Simulation summary

| compound | system | method | remark | bond length between adsorbate Cl and surface Ti [Å] | height z (z = 0 at the top heavy atom of the adsorbate-free surface) [Å] |
|---|---|---|---|---|---|
| bare TiN(100) | Cl atom (bonded to Ti of the surface) of reacted SiMe2Cl2 (split into C2H6ClSi (on Ti) and Cl (on Ti)), coverage 0.86 per nm² | r2SCAN+rVV10 | other products may be lower | 2.36 | 2.4 |